DFT results

* Sb_ad on free-standing ML 2H-WS2: rev-vdW-DF2 (remark: not checked against measurements) uncharged defect formation energy with solid antimony as the reservoir 2.63 eV
* arsenic atom replacing selenium in a free-standing 2H-WSe2 monolayer: rev-vdW-DF2 (remark: depends on the cell's size; a carrier spreads over the cell; a lower bound, as the guest's own compounds aren't counted; not checked against measurements) W-rich formation energy for charge state q = 0, with arsenic supplied from solid As 0.88 eV, Se-rich formation energy for charge state q = 0, with arsenic supplied from solid As 1.62 eV